Simulation summary

At the r²SCAN level, an In atom (bonded to 5 O; to 6 O without the defect; 3.69 Å from the defect) at interstitial H (charge -1; as H on metal; nearest metals Zn at 1.7 Å, Ga at 1.8 Å, Zn at 2.2 Å, Ga at 2.9 Å and Ga at 3.1 Å) in low-density amorphous InGaZnO4 (5.53 g/cm³) (remark: not checked against measurements; a learned potential made the glass; usually not the lowest form at this charge; without the cell's charged background, about 0.2 eV higher per unit of positive charge; with the core hole its sign may differ) shows an initial-state In 1s binding-energy shift (relative to its element's mean in the defect-free film) of -0.26 eV and an initial-state In 1s binding-energy shift (relative to the same atom without the defect) of -0.07 eV.
According to r²SCAN, an In atom (bonded to 6 O; 2.99 Å from the defect) at an O vacancy holding two H (charge +2; as one H on metal and a hydroxyl; the missing O was bonded to 1 In, 1 Ga and 2 Zn; nearest metals In at 1.8 Å, Zn at 2.0 Å, Zn at 2.2 Å, Ga at 2.4 Å and Zn at 3.6 Å) in amorphous In-Ga-Zn oxide (In:Ga:Zn = 2:1:1) (remark: not checked against measurements; a learned potential made the glass; without the cell's charged background, about 0.2 eV higher per unit of positive charge; with the core hole its sign may differ) has an initial-state In 1s binding-energy shift (relative to its element's mean in the defect-free film) of -0.27 eV and an initial-state In 1s binding-energy shift (relative to the same atom without the defect) of 0.47 eV.
According to r²SCAN, an In atom (bonded to 5 O; 2.44 Å from the defect) at interstitial H (charge -1; as a hydroxyl; nearest metals In at 2.4 Å, In at 2.6 Å, In at 2.6 Å, Ga at 2.7 Å and In at 3.0 Å) in amorphous In-Ga-Zn oxide (In:Ga:Zn = 5:1:3) (remark: not checked against measurements; a learned potential made the glass; the structure isn't a minimum in HSE06; it may ionize in a larger cell; metals trap two of the electrons, and in HSE06 such forms are almost never as stable as charge +1; without the cell's charged background, about 0.2 eV higher per unit of positive charge; with the core hole its sign may differ) has an initial-state In 1s binding-energy shift (relative to its element's mean in the defect-free film) of -0.07 eV and an initial-state In 1s binding-energy shift (relative to the same atom without the defect) of 0.25 eV.
According to r²SCAN, an In atom (bonded to 6 O; 3.37 Å from the defect) at interstitial H (charge -1; as H on metal; nearest metals Ga at 1.6 Å, Zn at 2.0 Å, In at 2.7 Å, Zn at 3.0 Å and Zn at 3.3 Å) in amorphous In-Ga-Zn-O (In:Ga:Zn = 4:2:3) (remark: not checked against measurements; a learned potential made the glass; usually not the lowest form at this charge; without the cell's charged background, about 0.2 eV higher per unit of positive charge; with the core hole its sign may differ) has an initial-state In 1s binding-energy shift (relative to its element's mean in the defect-free film) of -0.01 eV and an initial-state In 1s binding-energy shift (relative to the same atom without the defect) of -0.07 eV.
At the r²SCAN level, an In atom (bonded to 5 O; 3.85 Å from the defect) at an O vacancy (charge +2; the missing O was bonded to 3 In and 1 Zn; nearest metals In at 2.4 Å, In at 2.5 Å, In at 2.6 Å, Zn at 2.8 Å and In at 3.5 Å) in amorphous In-Ga-Zn-O (In:Ga:Zn = 3:1:2) (remark: not checked against measurements; a learned potential made the glass; without the cell's charged background, about 0.2 eV higher per unit of positive charge; with the core hole its sign may differ) shows an initial-state In 1s binding-energy shift (relative to its element's mean in the defect-free film) of 0.02 eV and an initial-state In 1s binding-energy shift (relative to the same atom without the defect) of 0.04 eV.
According to r²SCAN, an In atom (bonded to 6 O; 3.26 Å from the defect) at an O vacancy (charge +2; the missing O was bonded to 2 In and 1 Ga; nearest metals In at 2.1 Å, Ga at 2.5 Å, In at 2.6 Å, In at 3.2 Å and In at 3.3 Å) in amorphous ternary oxide containing indium and gallium in a mole ratio of 1 to 1 (remark: not checked against measurements; a learned potential made the glass; includes a lasting rearrangement of the glass; without the cell's charged background, about 0.2 eV higher per unit of positive charge; with the core hole its sign may differ) has an initial-state In 1s binding-energy shift (relative to its element's mean in the defect-free film) of 0.17 eV and an initial-state In 1s binding-energy shift (relative to the same atom without the defect) of 0.31 eV.
At the r²SCAN level, an In atom (bonded to 6 O; 3.20 Å from the defect) at interstitial H (charge +1; as a hydroxyl; nearest metals In at 2.5 Å, In at 2.6 Å, In at 2.6 Å, In at 2.9 Å and In at 3.1 Å) in amorphous In-Ga-Zn-O (In:Ga:Zn = 10:1:1) (remark: not checked against measurements; a learned potential made the glass; without the cell's charged background, about 0.2 eV higher per unit of positive charge; with the core hole its sign may differ) shows an initial-state In 1s binding-energy shift (relative to its element's mean in the defect-free film) of 0.04 eV and an initial-state In 1s binding-energy shift (relative to the same atom without the defect) of 0.04 eV.
According to r²SCAN, an In atom (bonded to 4 O and 1 H; to 6 O without the defect; 1.90 Å from the defect) at interstitial H (charge -1; as H on metal; nearest metals Zn at 1.6 Å, In at 1.9 Å, In at 2.9 Å, Zn at 3.1 Å and In at 3.5 Å) in amorphous In-Zn oxide (In:Zn = 5:1) (remark: not checked against measurements; a learned potential made the glass; usually not the lowest form at this charge; without the cell's charged background, about 0.2 eV higher per unit of positive charge; with the core hole its sign may differ) has an initial-state In 1s binding-energy shift (relative to its element's mean in the defect-free film) of 0.29 eV and an initial-state In 1s binding-energy shift (relative to the same atom without the defect) of -0.06 eV.
At the r²SCAN level, an In atom (bonded to 6 O; 3.68 Å from the defect) at interstitial H (charge -1; as H on metal; nearest metals In at 1.8 Å, In at 2.0 Å, Ga at 2.4 Å, In at 2.9 Å and In at 3.5 Å) in amorphous ternary oxide containing indium and gallium in a mole ratio of 3 to 1 (remark: not checked against measurements; a learned potential made the glass; usually not the lowest form at this charge; includes a lasting rearrangement of the glass; without the cell's charged background, about 0.2 eV higher per unit of positive charge; with the core hole its sign may differ) shows an initial-state In 1s binding-energy shift (relative to its element's mean in the defect-free film) of -0.11 eV and an initial-state In 1s binding-energy shift (relative to the same atom without the defect) of -0.20 eV.
According to r²SCAN, an In atom (bonded to 5 O; 2.63 Å from the defect) at interstitial H (charge +1; as a hydroxyl; nearest metals Zn at 2.5 Å, In at 2.6 Å, Ga at 2.6 Å, In at 2.7 Å and In at 3.0 Å) in amorphous In-Ga-Zn-O (In:Ga:Zn = 4:1:1) (remark: not checked against measurements; a learned potential made the glass; without the cell's charged background, about 0.2 eV higher per unit of positive charge; with the core hole its sign may differ) has an initial-state In 1s binding-energy shift (relative to its element's mean in the defect-free film) of -0.05 eV and an initial-state In 1s binding-energy shift (relative to the same atom without the defect) of -0.01 eV.
At the r²SCAN level, an In atom (bonded to 6 O; 2.88 Å from the defect) at interstitial H (charge +1; as a hydroxyl; nearest metals In at 2.9 Å, In at 2.9 Å, In at 2.9 Å, In at 3.1 Å and In at 3.1 Å) in amorphous In2O3 (remark: not checked against measurements; a learned potential made the glass; without the cell's charged background, about 0.2 eV higher per unit of positive charge; with the core hole its sign may differ) shows an initial-state In 1s binding-energy shift (relative to its element's mean in the defect-free film) of 0.08 eV and an initial-state In 1s binding-energy shift (relative to the same atom without the defect) of 0.19 eV.
According to r²SCAN, an In atom (with a share of the trapped electrons; neighbours O at 2.08, 2.31, 2.38 and 2.38 Å; nearest metal Zn at 2.53 Å; 2.63 Å from the defect) at an O vacancy (charge 0; the missing O was bonded to 2 In and 2 Zn; nearest metals Zn at 1.7 Å, In at 2.2 Å, In at 2.6 Å, Zn at 3.0 Å and Ga at 3.1 Å) in amorphous In-Ga-Zn-O (In:Ga:Zn = 1:1:2) (remark: not checked against measurements; a learned potential made the glass; with the core hole its sign may differ) has an initial-state In 1s binding-energy shift (relative to its element's mean in the defect-free film) of 0.21 eV and an initial-state In 1s binding-energy shift (relative to the same atom without the defect) of -0.06 eV.
According to r²SCAN, an In atom (bonded to 6 O; to 5 O without the defect; 3.05 Å from the defect) at interstitial H (charge -1; as a hydroxyl; nearest metals In at 2.6 Å, In at 2.8 Å, In at 2.9 Å, Ga at 3.0 Å and In at 3.1 Å) in amorphous In-Ga-Zn-O (In:Ga:Zn = 2:2:1) (remark: not checked against measurements; a learned potential made the glass; the structure isn't a minimum in HSE06; metals trap two of the electrons, and in HSE06 such forms are almost never as stable as charge +1; includes a lasting rearrangement of the glass; without the cell's charged background, about 0.2 eV higher per unit of positive charge; with the core hole its sign may differ) has an initial-state In 1s binding-energy shift (relative to its element's mean in the defect-free film) of 0.24 eV and an initial-state In 1s binding-energy shift (relative to the same atom without the defect) of -0.03 eV.